First-principles data

Within MS-PBEl, Y5S6 (C2/m, #12) (applied [010]–[001] shear of +1.12%) is found to have a calculated Eg of 0.00 eV.
CoFe6Si7 (P4/mmm, #123) was studied in hybrid DFT (HSE06), where its calculated Eg equals 0.00 eV.
Within HSEsol, Sc3LaSe6 (Imm2, #44) is found to have a calculated Eg of 1.40 eV.
Within TM, AgPdSb4 (P4/mmm, #123) is found to have a calculated Eg of 0.00 eV.
Within hybrid DFT (HSE06), CuRuW (I4mm, #107) (keeping the NbRuCu lattice) is found to have a calculated Eg of 0.00 eV.
Within PBEsol+DMFT, RuMn2C6N6 (P-31m, #162) is found to have a calculated Eg of 3.31 eV.
MgPbS2 (I-42d, #122) was studied in r2SCANh, where its calculated Eg equals 1.87 eV.
Within PBE0-1/3, NbFeBiSrO6 (R3, #146) ((0001) biaxial strain, ε = -0.75%) is found to have a calculated Eg of 3.93 eV.